Relaxed structures from a DFT study of Si on Ga's site at the perfect screw dislocation in GaAs (F-43m)

They can include metastable forms and reference structures, such as a clean host or a free molecule. Learned potentials proposed many of the starting structures, and made any amorphous part.

The defect in the dipole's cell (As288Ga287Si, charge +1), relaxed in r2SCAN:
576
Lattice="21.2493 -19.6576 2.0034 20.655 19.6576 -2.0062 0 0 16.0337" pbc="T T T"
Ga 30.107 10.232 -0.973
As 27.777 9.463 -0.756
Ga 13.838 6.889 -0.677
As 13.842 9.344 -0.747
As 25.461 6.187 -0.564
Ga 16.155 10.177 -0.596
Ga 23.121 10.263 -0.567
As 16.154 12.634 -0.559
Ga 25.43 13.557 -0.592
As 18.508 6.126 -0.505
Ga 20.817 6.968 -0.488
As 20.808 9.423 -0.529
As 23.113 12.719 -0.505
Ga 18.463 13.475 -0.471
Ga 18.537 3.673 -0.362
As 18.44 15.929 -0.322
Ga 20.74 16.784 -0.293
Ga 40.733 0.403 0.026
As 20.661 19.233 -0.028
Ga 5.79 0.481 0.113
Si 29.982 0.578 0.248
As 25.714 -3.636 0.388
Ga 14.123 -2.955 0.381
As 5.689 2.921 0.386
Ga 36.002 3.619 0.432
Ga 28.043 -2.825 0.492
As 33.686 2.751 0.613
Ga 8.005 3.693 0.621
As 11.855 -3.884 0.693
As 8.01 6.16 0.734
As 30.405 -6.951 0.838
Ga 11.812 -6.299 0.772
Ga 31.288 6.953 0.904
As 10.335 9.398 0.984
As 31.292 9.409 0.98
As 9.461 -6.971 1.119
Ga 10.33 6.936 1.064
Ga 32.713 -6.154 1.199
As 28.942 6.247 1.209
Ga 12.666 10.171 1.21
As 32.7 -3.663 1.291
As 12.727 2.783 1.33
Ga 28.92 3.831 1.317
Ga 26.615 10.278 1.292
As 15.016 6.092 1.374
Ga 24.296 7.003 1.449
As 17.323 9.38 1.426
As 24.294 9.456 1.421
As 26.617 12.739 1.364
Ga 14.982 13.447 1.431
Ga 7.041 -2.769 1.529
Ga 15.029 3.634 1.52
As 21.987 6.159 1.524
Ga 17.33 6.924 1.475
Ga 19.635 10.219 1.476
As 19.624 12.673 1.528
Ga 21.934 13.516 1.524
As 4.739 -3.641 1.587
Ga 35.037 -2.929 1.585
As 26.643 2.914 1.579
As 10.713 -0.57 1.661
As 19.708 2.852 1.679
Ga 22.007 3.705 1.663
As 21.898 15.968 1.684
As 34.899 -0.484 1.919
Ga 12.947 0.368 1.918
Ga 26.613 0.456 1.891
As 17.505 -0.452 2.022
As 24.353 -0.396 1.966
Ga 2.285 0.438 2.006
Ga 19.797 0.406 1.967
Ga 37.229 0.378 2.011
As 6.957 -0.334 2.097
As 20.01 -16.805 2.293
Ga 22.314 -15.952 2.308
As 22.199 -3.69 2.286
Ga 17.571 -2.903 2.274
Ga 24.498 -2.836 2.325
As 22.286 -13.498 2.445
As 19.925 -6.986 2.441
Ga 22.235 -6.143 2.445
As 15.271 -3.753 2.403
As 37.175 2.817 2.39
Ga 4.536 3.729 2.408
Ga 17.632 -12.739 2.491
Ga 24.598 -12.663 2.518
As 17.622 -10.283 2.542
As 24.594 -10.204 2.548
Ga 19.937 -9.442 2.491
Ga 15.281 -6.206 2.538
As 15.314 -13.579 2.591
As 26.912 -6.906 2.607
As 29.277 -3.638 2.622
Ga 10.613 -2.916 2.612
Ga 26.907 -9.365 2.68
As 9.176 3.011 2.723
Ga 32.492 3.653 2.746
Ga 12.967 -9.478 2.758
As 12.97 -7.03 2.772
Ga 29.243 -6.115 2.787
As 32.481 6.111 2.837
Ga 30.008 0.631 2.924
Ga 30.112 10.247 3.038
Ga 9.076 0.606 3.068
As 11.523 6.107 3.136
As 33.919 -7.033 3.199
Ga 8.289 -6.101 3.188
As 30.139 3.022 3.246
Ga 11.525 3.639 3.23
Ga 13.84 6.917 3.336
Ga 27.779 7.006 3.274
As 13.83 9.38 3.268
As 27.785 9.461 3.267
As 8.315 -3.631 3.362
Ga 31.576 -2.932 3.359
As 25.464 6.192 3.447
Ga 16.151 10.19 3.413
Ga 23.119 10.255 3.442
Ga 25.426 13.548 3.409
As 18.501 6.114 3.503
Ga 20.811 6.96 3.519
As 20.806 9.415 3.479
As 16.143 12.647 3.45
As 23.112 12.71 3.501
Ga 18.455 13.484 3.54
As 36.221 -3.755 3.571
As 16.217 2.811 3.584
Ga 18.526 3.659 3.647
Ga 25.472 3.742 3.571
Ga 38.524 -2.905 3.699
Ga 3.544 -2.834 3.651
As 23.178 2.89 3.686
As 18.424 15.94 3.691
Ga 20.727 16.791 3.721
As 27.907 -0.344 3.857
As 38.457 -0.454 3.954
As 3.385 -0.395 3.993
As 20.968 -0.422 3.992
Ga 16.265 0.373 3.965
Ga 23.245 0.443 3.958
Ga 40.752 0.403 4.005
As 20.635 19.24 3.999
As 13.938 -0.483 4.068
Ga 5.654 0.438 4.077
Ga 33.915 0.381 4.061
As 23.482 -16.771 4.288
Ga 18.834 -15.996 4.33
As 18.74 -3.725 4.292
Ga 21.038 -2.871 4.262
As 31.685 -0.577 4.28
Ga 18.764 -6.179 4.44
As 25.69 -3.64 4.391
Ga 14.079 -2.927 4.388
As 5.71 2.906 4.396
As 18.804 -13.54 4.474
As 25.762 -13.475 4.529
Ga 21.117 -12.696 4.458
As 21.107 -10.24 4.498
Ga 23.421 -9.401 4.535
As 16.455 -7.02 4.528
As 23.412 -6.941 4.475
Ga 27.994 -2.786 4.451
Ga 35.993 3.64 4.458
Ga 14.153 -12.757 4.642
Ga 16.461 -9.473 4.564
Ga 25.726 -6.103 4.566
As 33.685 2.791 4.646
Ga 28.076 -12.657 4.7
As 14.148 -10.307 4.711
As 28.076 -10.204 4.707
As 11.746 -3.664 4.678
Ga 7.998 3.831 4.681
Ga 11.761 -6.149 4.772
As 7.988 6.253 4.758
Ga 30.402 -9.43 4.937
As 30.412 -6.973 4.855
Ga 31.285 6.945 4.907
As 10.339 9.411 4.995
As 31.289 9.402 4.984
As 9.452 -6.948 5.135
Ga 10.334 6.951 5.071
Ga 32.764 -6.305 5.2
As 28.966 6.159 5.233
As 32.808 -3.887 5.282
Ga 12.664 10.182 5.255
Ga 26.603 10.287 5.297
As 12.721 2.734 5.369
Ga 28.948 3.696 5.359
As 15.011 6.075 5.379
As 17.321 9.377 5.43
As 24.291 9.451 5.43
As 26.601 12.738 5.375
Ga 7.061 -2.812 5.503
Ga 15.027 3.61 5.536
As 21.983 6.159 5.531
Ga 17.325 6.917 5.483
Ga 24.292 6.997 5.459
Ga 19.636 10.218 5.483
As 19.628 12.675 5.532
Ga 14.98 13.445 5.454
Ga 21.94 13.52 5.529
As 4.746 -3.657 5.586
Ga 35.076 -2.957 5.593
As 26.636 2.925 5.584
Ga 9.041 0.554 5.675
As 19.707 2.852 5.683
Ga 22.005 3.707 5.668
As 21.91 15.975 5.685
As 35.141 -0.506 5.939
Ga 19.782 0.403 5.941
Ga 26.739 0.49 5.854
As 17.501 -0.46 5.968
As 6.832 -0.391 6.027
As 24.441 -0.382 5.978
Ga 37.384 0.378 6.024
Ga 12.853 0.328 6.132
Ga 2.277 0.437 6.053
As 20.01 -16.808 6.297
Ga 22.313 -15.96 6.312
As 22.21 -3.682 6.302
Ga 17.562 -2.908 6.267
Ga 24.51 -2.824 6.341
As 15.264 -3.761 6.383
As 37.198 2.813 6.389
Ga 4.532 3.728 6.39
As 22.288 -13.505 6.451
Ga 17.636 -12.73 6.503
Ga 24.599 -12.665 6.527
Ga 19.94 -9.436 6.504
As 19.929 -6.98 6.455
Ga 15.279 -6.213 6.533
Ga 22.24 -6.138 6.457
As 15.32 -13.563 6.612
As 17.626 -10.275 6.556
As 24.589 -10.21 6.555
As 26.898 -6.932 6.608
As 29.221 -3.657 6.588
Ga 12.963 -9.48 6.732
Ga 26.907 -9.391 6.682
As 12.961 -7.027 6.72
As 9.171 2.868 6.655
Ga 29.217 -6.118 6.783
Ga 10.611 -3.017 6.826
Ga 32.438 3.653 6.785
As 32.463 6.113 6.85
As 31.639 -0.586 6.875
Ga 30.107 10.235 7.044
As 10.698 -0.592 7.083
As 11.508 6.101 7.139
Ga 8.269 -6.109 7.209
Ga 31.555 -3.014 7.155
Ga 11.48 3.638 7.205
Ga 27.77 7.019 7.248
As 33.911 -7.021 7.272
As 30.126 2.884 7.338
Ga 13.838 6.891 7.342
As 13.841 9.346 7.274
As 27.777 9.464 7.259
As 8.273 -3.652 7.402
Ga 16.154 10.179 7.422
Ga 23.123 10.263 7.45
Ga 25.431 13.555 7.425
As 18.51 6.125 7.512
As 25.464 6.183 7.451
Ga 20.819 6.967 7.529
As 20.81 9.422 7.488
As 16.151 12.636 7.459
As 23.114 12.718 7.512
Ga 18.461 13.477 7.547
As 36.213 -3.759 7.609
As 16.241 2.817 7.6
Ga 25.474 3.732 7.599
Ga 38.512 -2.907 7.724
Ga 3.56 -2.827 7.652
As 23.172 2.889 7.69
Ga 18.538 3.673 7.655
As 18.436 15.931 7.697
Ga 20.737 16.784 7.725
Ga 33.797 0.333 7.853
Ga 23.225 0.44 7.933
As 38.446 -0.46 8.027
As 3.484 -0.384 8.008
As 20.934 -0.419 7.986
As 27.779 -0.391 7.953
Ga 16.432 0.381 7.97
Ga 40.73 0.402 8.047
As 20.657 19.233 7.993
As 14.19 -0.505 8.056
Ga 5.789 0.481 8.131
As 23.475 -16.769 8.301
Ga 18.843 -15.987 8.338
As 18.723 -3.72 8.297
Ga 21.022 -2.867 8.264
Ga 29.984 0.564 8.28
Ga 18.753 -6.175 8.447
As 25.696 -3.659 8.403
Ga 14.125 -2.955 8.398
As 5.689 2.921 8.403
Ga 35.985 3.612 8.446
As 18.811 -13.536 8.481
As 25.765 -13.474 8.54
Ga 21.122 -12.696 8.464
As 21.109 -10.242 8.506
Ga 23.422 -9.404 8.545
As 16.442 -7.013 8.537
As 23.41 -6.949 8.485
Ga 28.007 -2.814 8.485
Ga 16.45 -9.469 8.573
Ga 25.723 -6.114 8.572
As 33.674 2.736 8.617
Ga 8.005 3.694 8.638
Ga 14.136 -12.742 8.653
Ga 28.072 -12.635 8.744
As 14.127 -10.281 8.72
As 28.076 -10.184 8.732
As 11.856 -3.883 8.71
Ga 11.813 -6.297 8.789
As 8.009 6.161 8.751
Ga 30.408 -9.415 8.948
As 30.402 -6.948 8.856
Ga 31.288 6.961 8.921
As 10.335 9.401 9.001
As 31.293 9.415 8.999
As 9.461 -6.969 9.136
Ga 10.329 6.938 9.081
Ga 32.706 -6.142 9.216
As 28.941 6.259 9.233
Ga 12.662 10.18 9.229
As 32.689 -3.652 9.308
As 12.727 2.783 9.347
Ga 28.94 3.842 9.309
Ga 26.617 10.275 9.311
As 15.017 6.092 9.391
As 17.323 9.38 9.443
As 24.296 9.456 9.437
As 26.618 12.736 9.382
Ga 14.977 13.452 9.448
Ga 7.041 -2.77 9.545
Ga 15.03 3.633 9.537
As 21.99 6.157 9.541
Ga 17.33 6.923 9.492
Ga 24.299 7.003 9.463
Ga 19.636 10.219 9.493
As 19.625 12.673 9.545
Ga 21.934 13.515 9.541
As 4.74 -3.643 9.604
Ga 35.026 -2.925 9.602
As 26.657 2.91 9.59
As 10.713 -0.569 9.676
As 19.71 2.852 9.696
Ga 22.009 3.702 9.679
As 21.899 15.967 9.7
As 34.874 -0.482 9.924
Ga 12.947 0.368 9.934
Ga 26.593 0.445 9.898
As 17.508 -0.452 10.04
As 24.334 -0.397 9.991
Ga 2.282 0.437 10.025
Ga 19.801 0.405 9.985
Ga 37.207 0.376 10.028
As 6.958 -0.335 10.113
As 20.008 -16.806 10.311
Ga 22.313 -15.953 10.326
As 22.193 -3.693 10.303
Ga 17.573 -2.903 10.292
Ga 24.49 -2.838 10.337
As 15.272 -3.751 10.42
As 37.168 2.816 10.403
Ga 4.536 3.729 10.425
As 22.285 -13.499 10.462
Ga 17.629 -12.742 10.508
Ga 24.597 -12.664 10.535
Ga 19.935 -9.444 10.509
As 19.922 -6.988 10.459
Ga 22.231 -6.146 10.462
As 15.311 -13.582 10.606
As 17.621 -10.285 10.559
As 24.593 -10.205 10.565
As 26.908 -6.908 10.622
Ga 15.283 -6.204 10.556
As 29.261 -3.632 10.624
Ga 10.613 -2.915 10.629
Ga 26.906 -9.365 10.697
As 9.176 3.011 10.739
Ga 12.969 -9.474 10.775
As 12.972 -7.026 10.79
Ga 29.237 -6.104 10.802
Ga 32.477 3.642 10.751
As 32.478 6.103 10.849
Ga 30.017 0.605 10.897
Ga 9.077 0.606 11.085
Ga 30.112 10.247 11.056
As 33.913 -7.02 11.22
Ga 8.29 -6.101 11.205
Ga 11.525 3.639 11.247
As 11.523 6.107 11.153
As 30.128 3.004 11.257
Ga 27.781 7.004 11.296
As 13.831 9.381 11.282
As 27.786 9.46 11.29
As 8.316 -3.631 11.379
Ga 31.549 -2.909 11.374
Ga 13.84 6.918 11.352
Ga 16.151 10.19 11.428
Ga 25.427 13.547 11.425
As 18.502 6.114 11.519
As 25.464 6.194 11.463
Ga 20.812 6.96 11.534
As 20.807 9.414 11.495
Ga 23.119 10.254 11.458
As 16.143 12.648 11.465
As 23.113 12.709 11.517
As 36.213 -3.749 11.59
As 16.217 2.811 11.6
Ga 25.477 3.744 11.57
Ga 18.455 13.484 11.555
Ga 38.517 -2.904 11.718
Ga 3.545 -2.835 11.667
As 23.182 2.891 11.703
Ga 18.526 3.658 11.664
As 18.425 15.94 11.706
Ga 20.727 16.791 11.737
As 27.905 -0.338 11.869
As 38.44 -0.452 11.973
As 3.387 -0.396 12.01
As 20.967 -0.421 12.016
Ga 16.265 0.372 11.982
Ga 23.244 0.444 11.982
Ga 40.739 0.403 12.024
As 20.634 19.24 12.013
As 13.938 -0.483 12.086
Ga 5.654 0.438 12.093
Ga 33.882 0.365 12.08
As 23.481 -16.772 12.306
Ga 18.828 -15.997 12.345
As 18.74 -3.726 12.31
Ga 21.039 -2.871 12.28
As 31.635 -0.554 12.323
As 25.683 -3.643 12.404
Ga 14.079 -2.927 12.406
Ga 27.977 -2.772 12.449
As 5.71 2.906 12.412
As 18.801 -13.542 12.491
As 25.762 -13.474 12.546
Ga 21.115 -12.698 12.475
As 21.105 -10.241 12.515
As 16.455 -7.021 12.545
As 23.409 -6.943 12.492
Ga 18.764 -6.179 12.458
Ga 35.992 3.637 12.472
Ga 16.46 -9.475 12.58
Ga 23.42 -9.402 12.552
Ga 25.723 -6.104 12.58
As 33.682 2.782 12.648
Ga 14.149 -12.76 12.656
Ga 28.076 -12.656 12.717
As 14.147 -10.31 12.728
As 28.076 -10.202 12.724
As 11.745 -3.663 12.696
Ga 7.998 3.831 12.698
Ga 11.761 -6.148 12.79
As 7.988 6.254 12.775
As 30.411 -6.967 12.869
Ga 31.284 6.936 12.918
Ga 30.402 -9.425 12.954
As 10.339 9.411 13.01
As 31.289 9.395 13.001
Ga 10.334 6.952 13.087
As 9.452 -6.948 13.154
Ga 32.758 -6.284 13.222
As 32.791 -3.858 13.305
Ga 28.944 3.675 13.345
As 28.968 6.146 13.262
Ga 12.664 10.183 13.268
Ga 26.603 10.289 13.315
As 12.72 2.733 13.385
As 15.011 6.074 13.394
As 17.322 9.376 13.445
As 24.29 9.452 13.447
As 26.601 12.739 13.393
Ga 7.061 -2.812 13.519
As 21.982 6.16 13.548
Ga 17.325 6.917 13.499
Ga 24.29 6.997 13.474
Ga 19.636 10.218 13.498
As 19.629 12.675 13.547
Ga 14.982 13.444 13.47
Ga 21.941 13.519 13.545
As 4.747 -3.658 13.603
Ga 35.069 -2.956 13.616
As 26.63 2.935 13.598
Ga 15.027 3.609 13.552
Ga 9.041 0.553 13.691
As 19.707 2.852 13.7
Ga 22.006 3.708 13.681
As 21.911 15.975 13.7
Ga 26.746 0.503 13.837
As 17.499 -0.461 13.987
As 35.112 -0.503 13.967
As 6.833 -0.391 14.043
As 24.453 -0.378 14.006
Ga 19.779 0.403 13.961
Ga 37.366 0.378 14.047
Ga 12.852 0.328 14.15
Ga 2.277 0.438 14.068
As 20.007 -16.808 14.313
Ga 22.312 -15.96 14.328
As 22.213 -3.68 14.322
Ga 17.561 -2.909 14.285
As 15.263 -3.762 14.401
Ga 24.515 -2.821 14.357
As 37.198 2.814 14.405
Ga 4.532 3.728 14.406
As 22.288 -13.505 14.468
Ga 17.634 -12.732 14.52
Ga 24.599 -12.664 14.544
Ga 19.94 -9.436 14.521
As 19.931 -6.98 14.473
Ga 22.242 -6.136 14.475
As 15.317 -13.567 14.627
As 17.625 -10.276 14.573
As 24.589 -10.209 14.572
As 26.899 -6.929 14.624
Ga 15.278 -6.215 14.55
As 29.211 -3.657 14.599
Ga 12.962 -9.484 14.748
Ga 26.907 -9.39 14.7
As 12.96 -7.03 14.737
As 9.171 2.867 14.671
Ga 29.218 -6.121 14.8
Ga 10.61 -3.016 14.843
Ga 32.464 3.619 14.785
As 32.448 6.086 14.865
As 31.629 -0.562 14.972
As 10.697 -0.591 15.101
Ga 8.268 -6.108 15.226
Ga 31.531 -3.022 15.197
Ga 11.48 3.638 15.222
As 11.508 6.1 15.155
As 33.913 -7.02 15.284
Ga 27.768 7.018 15.264
As 8.272 -3.652 15.42
As 30.112 2.835 15.382
As 36.217 -3.759 15.624
As 16.24 2.817 15.616
Ga 25.468 3.737 15.614
Ga 38.517 -2.908 15.74
Ga 3.561 -2.827 15.668
As 23.17 2.892 15.707
Ga 33.82 0.358 15.912
As 38.449 -0.46 16.039
As 3.485 -0.383 16.022
As 20.935 -0.418 16.004
As 27.838 -0.364 15.96
Ga 16.428 0.381 15.986
Ga 23.226 0.443 15.951
As 14.188 -0.505 16.073
As 23.475 -16.769 16.317
As 18.723 -3.721 16.315
Ga 21.023 -2.867 16.282
Ga 18.844 -15.987 16.354
As 18.812 -13.535 16.498
Ga 21.123 -12.693 16.48
As 21.113 -10.238 16.523
As 23.42 -6.939 16.502
Ga 18.752 -6.177 16.464
As 25.765 -13.474 16.557
Ga 16.446 -9.476 16.59
Ga 23.427 -9.398 16.561
As 16.44 -7.018 16.554
Ga 25.736 -6.102 16.59
Ga 14.129 -12.758 16.67
As 14.121 -10.293 16.737
As 28.077 -10.184 16.749
Ga 28.072 -12.635 16.761
Ga 30.41 -9.418 16.965
